DFT results

1. MoO2F (space group Cm): r2SCAN+U avg. Bader vol. (Mo) 9.6 Å^3, avg. Bader vol. (O) 15.3 Å^3, avg. Bader vol. (F) 14.7 Å^3
2. PbZnYb (space group P63mc): r²SCAN avg. Bader vol. (Yb) 18.1 Å^3, avg. Bader vol. (Zn) 20.2 Å^3, avg. Bader vol. (Pb) 33.8 Å^3